Computed values

When a Zn atom (bonded to 4 O; 2.88 Å from the defect) at an O vacancy (charge +2; the missing O was bonded to 1 In, 2 Ga and 1 Zn; nearest metals Ga at 2.3 Å, In at 2.4 Å, Ga at 2.5 Å, Ga at 2.8 Å and Zn at 2.9 Å) in amorphous InGaZnO4 is calculated with DFT (r2SCAN) (remark: not checked against measurements; a learned potential made the glass; without the cell's charged background, about 0.2 eV higher per unit of positive charge; with the core hole its sign may differ), the initial-state contribution to the Zn 1s binding energy shift from the average over Zn atoms in the defect-free film is 0.48 eV and the ΔEB(Zn 1s, initial state) with respect to the same site in the defect-free cell is 0.52 eV.